Q: What does DFT (PBEsol) give for hexagonal WO<sub>3</sub> (No. 191) (uniaxially strained by +1.6% along [0001])?
A: The strain energy per atom is 6.451 meV per atom and the applied uniaxial stress (σ > 0 for tension) is 8.710 GPa.

Task: estimate the MACE-MPA-0 (machine-learned potential) result for NiCoCaAs<sub>2</sub> (No. 119) ((110) biaxial strain, ε = +1%).
Answer: average volume per atom 16.8 Å³/atom